Simulation summary

Compound, Symmetry, Case, Method, Remark, E_form [eV]
MnLiCs2H6, P-3, "Mn_i^0, 30-atom supercell, referenced to the pure elements", AM05, -, 2.1
Rh6VZr, P4/mmm, "Zr_V^0, 32-atom supercell, referenced to the pure elements", PBEsol, -, -1.0
HfAs, R3m, "V_Hf^0 (site 1 of 2), Hf-rich environment, 28 atoms per supercell", MACE-MPA-0 (machine-learned potential), -, 2.0
PdMgSrSi2, I-4m2, "V_Pd^0, 25-atom supercell, referenced to the pure elements", r2SCAN+rVV10, -, 2.2
Zn2CuIrBa4, P-6m2, "V_Ba^0 (next to 3 Ir and 3 Zn), 32-atom supercell, referenced to the pure elements", PET-OMat-S (machine-learned potential), -, 1.8
mercurous sulfate, P2/c, "V_S^0, 28-atom supercell, referenced to the pure elements", rev-vdW-DF2, -, 8.0
SnK2SeTe, P-1, "V_K^0 (6-fold site), 30-atom supercell, referenced to the pure elements", PET-MAD-S 1.6 (machine-learned potential), -, 2.2
Al3NAsSb, Cm, "neutral Al vacancy (site 1 of 6), 36-atom cell, from the pure elements", PBEsol, doubtful, 1.0
Cd3AgPS6, Cc, "Ag_P^0, 44-atom supercell, referenced to the pure elements", PET-OMat-S (machine-learned potential), -, 3.1
Sn4GeSi9, Cm, "V_Sn^0 (site 4 of 4), 42-atom supercell, referenced to the pure elements", WC, doubtful: it includes the strain energy of another functional's geometry, 1.4
Cu2Ag, I4/mmm, "V_Ag^0, Cu-rich environment, 27 atoms per supercell", OFR2, doubtful: it includes the strain energy of another functional's geometry, 1.2
CdHg5Te6, P1, "neutral H interstitial, 24-atom cell, from the pure elements", rVV10, doubtful: it includes the strain energy of another functional's geometry, 1.3